Calculated properties

ZnIn2Se4 in P-42m (+2% biaxial strain in the (001) plane, other dimensions held) was studied in PBEsol (remark: without LO-TO splitting), where its highest optical phonon frequency at Γ equals 202 cm^-1.
AgGaTe2 in R3m (on the lattice of AgInTe2) was studied in PET-OMat-S (machine-learned potential) (remark: without LO-TO splitting), where its highest optical phonon frequency at Γ equals 182 cm^-1.
TiPbF6 in Fm-3m, #225 (lattice fixed to that of CaTiF6) was studied in HSE06 (remark: without LO-TO splitting), where its highest optical phonon frequency at Γ equals 741 cm^-1.
Within HSE06, MgY2Ag in Fm-3m (remark: without LO-TO splitting) is found to have a highest optical phonon frequency at Γ of 226 cm^-1.